Computed values

| formula | case | functional | remark | E_seg relative to the same defect in bulk NiSi2 (negative = bound) [eV] |
|---|---|---|---|---|
| diffusion of the Ni vacancy along the Σ5 (210)[001] symmetric tilt grain boundary in fluorite NiSi2 | - | RPBE | not checked against measurements | -0.94 |
| diffusion of the Si vacancy along the coincidence interface of Si-terminated NiSi2(111) with Ti-terminated TiN(111) | 7:12 lattice match, 10.9° rotation, strains of -2.8% and -2.8% in TiN | r2SCAN meta-GGA | this method missed its lab check; an idealized interface | 0.12 |